{"formula": "KCo₄Se₄ (potassium cobalt selenide)", "sg": "I4/mmm", "xc": "DFT (r2SCAN)", "E_f [eV per atom]": -0.43}